DFT results

Within rSCAN, zinc-blende GaBi (at 2 GPa) is found to have a DOS within ~0.2 eV of EF of 0.054 states/eV per atom.

Zr2Ti3N5 in C2/m was studied in DFT (r2SCAN), where its DOS within ~0.2 eV of EF equals 0.404 states/eV per atom.

CuAlO2 in P3m1 was studied in DFT (PBE) (remark: doubtful), where its DOS within ~0.2 eV of EF equals 0.288 states/eV per atom.

SnCd2SeTe2 in P-3m1 was studied in DFT (LDA), where its DOS within ~0.2 eV of EF equals 0.176 states/eV per atom.

PtSeTe in P3m1 was studied in PBE+D3(BJ), where its DOS within ~0.2 eV of EF equals 0.328 states/eV per atom, its avg. Fermi velocity vF equals 5.357 10⁵ m/s, its Voigt–Reuss–Hill shear modulus equals 41.76 GPa, its VRH Young's modulus equals 105.7 GPa, its C11 equals 174.5 GPa and its C12 equals 59.94 GPa.

Ti5C2N3 in R-3m was studied in DFT (PBE), where its DOS within ~0.2 eV of EF equals 0.339 states/eV per atom.

Within DFT (PBEsol), Sn5Ge in F222 is found to have a DOS within ~0.2 eV of EF of 0.442 states/eV per atom.

CoNi2Fe in I-4m2 was studied in MS2, where its DOS within ~0.2 eV of EF equals 0.714 states/eV per atom, its avg. Fermi velocity vF equals 3.354 10⁵ m/s, its electron spin polarization in an energy window around EF equals -59.63 % and its highest spin magnetic moment among all atomic sites equals 2.814 Bohr magnetons.

LuFeBC in P4mm was studied in DFT (r2SCAN), where its DOS within ~0.2 eV of EF equals 0.465 states/eV per atom, its electron spin polarization in an energy window around EF equals -42.30 % and its highest spin magnetic moment among all atomic sites equals 1.852 Bohr magnetons.

Within LAK, Hf2CN in R-3m (+1% biaxial strain in the (0001) plane) is found to have a DOS within ~0.2 eV of EF of 0.203 states/eV per atom and an avg. Fermi velocity vF of 9.700 10⁵ m/s.

Within DFT (PBEsol), HfNb2TaC4 in R3m (on the lattice of HfNb2VC4) is found to have a DOS within ~0.2 eV of EF of 0.286 states/eV per atom.

Within DFT (PBE), SnGePb4 in P3m1 (at 1.5 GPa) is found to have a DOS within ~0.2 eV of EF of 0.201 states/eV per atom.

NiCuAl2 in P4/mmm was studied in DFT (LDA), where its DOS within ~0.2 eV of EF equals 0.216 states/eV per atom and its avg. Fermi velocity vF equals 10.02 10⁵ m/s.

B2 CoFe in Pm-3m (at 15 GPa) was studied in DFT (PBE), where its DOS within ~0.2 eV of EF equals 0.763 states/eV per atom, its avg. Fermi velocity vF equals 3.692 10⁵ m/s, its highest spin magnetic moment among all atomic sites equals 2.711 Bohr magnetons, its direction-averaged ωp equals 6.433 eV and its ⟨ρλ⟩ (orientational average) equals 6.942 10⁻¹⁶ Ω m². In the lab, Fe0.5Co0.5 (B2, Pm-3m) at ambient pressure shows an ordered moment of 3 μB (for Fe, ordered alloy, approximate value, polarised neutron diffraction).

Within rev-vdW-DF2, Ba2TiTaO6 in P4/mmm (-2.25% biaxial strain in the (001) plane) is found to have a DOS within ~0.2 eV of EF of 0.228 states/eV per atom.

Within DFT (PBEsol), SrMn2BiO6 in I4mm (-3.6% uniaxial strain along [100], other dimensions held) is found to have a DOS within ~0.2 eV of EF of 0.152 states/eV per atom, an electron spin polarization in an energy window around EF of 53.61 %, a highest spin magnetic moment among all atomic sites of 2.741 Bohr magnetons, a total energy per atom referenced to zero strain of 14.33 meV per atom and a σ_uniaxial (tensile > 0) of -11.69 GPa.

hexagonal WC in P-6m2 was studied in rSCAN, where its DOS within ~0.2 eV of EF equals 0.129 states/eV per atom.

Within DFT (LDA), SnCuO2 in P4mm is found to have a DOS within ~0.2 eV of EF of 0.412 states/eV per atom and an avg. Fermi velocity vF of 3.352 10⁵ m/s.

Within DFT (LDA), TaWS4 in P-6m2 is found to have a DOS within ~0.2 eV of EF of 0.381 states/eV per atom.

A sheet of ZrSnSe4 was studied in DFT (PBE), where its DOS within ~0.2 eV of EF equals 0.192 states/eV per atom.

Within revPBE, ZrTi2MoN4 in R3m (at 4.5 GPa) is found to have a DOS within ~0.2 eV of EF of 0.454 states/eV per atom.

Within DFT (PBE), Ir2Pd in I4/mmm (-3% uniaxial strain along [001], other dimensions held) is found to have a DOS within ~0.2 eV of EF of 1.242 states/eV per atom, a total energy per atom referenced to zero strain of 16.38 meV per atom and a σ_uniaxial (tensile > 0) of -12.57 GPa.

Within DFT (PBE), La2PtAuAl6 in Cm (at 1 GPa) (remark: doubtful) is found to have a DOS within ~0.2 eV of EF of 0.374 states/eV per atom.

Within PBE+D3(BJ), BiP in P-6m2 is found to have a DOS within ~0.2 eV of EF of 0.470 states/eV per atom and a relative energy E_rel (reference: R3m structure) of 182.7 meV per atom.

Mo2Ru3 in R-3m (-1% biaxial strain in the (10-10) plane) was studied in PW91, where its DOS within ~0.2 eV of EF equals 1.240 states/eV per atom.

Within RPBE, Si3GeSn2 in Imm2 (-1% biaxial strain in the (001) plane) (remark: doubtful) is found to have a DOS within ~0.2 eV of EF of 0.068 states/eV per atom.

Within DFT (r2SCAN), 1T-PtSe2 in P-3m1 is found to have a DOS within ~0.2 eV of EF of 0.195 states/eV per atom and an avg. Fermi velocity vF of 4.648 10⁵ m/s.

Within DFT (r2SCAN), an ultrathin sheet of SnZrS2Te2 (+0.75% biaxial strain in its plane) is found to have a DOS within ~0.2 eV of EF of 0.271 states/eV per atom.

Within vdW-DF, Ag2Sn3 in P-3m1 is found to have a DOS within ~0.2 eV of EF of 0.443 states/eV per atom.

Within DFT (LDA), Ni6GeSi in P4/mmm (+2% biaxial strain in the (001) plane, other dimensions held) (remark: doubtful: the average over energy may be far from the value at the Fermi level itself, and can even change the other way) is found to have a DOS within ~0.2 eV of EF of 0.482 states/eV per atom.

Within DFT (PBEsol), HfTiN in Cmmm (+1.5% biaxial strain in the (001) plane) is found to have a DOS within ~0.2 eV of EF of 0.457 states/eV per atom, a total energy per atom referenced to zero strain of 8.193 meV per atom and an average in-plane stress (tensile positive) of 6.462 GPa.

ReCl6 in R-3 (at 6 GPa) was studied in DFT (PBEsol), where its DOS within ~0.2 eV of EF equals 0.564 states/eV per atom, its electron spin polarization in an energy window around EF equals 40.36 % and its highest spin magnetic moment among all atomic sites equals 0.714 Bohr magnetons.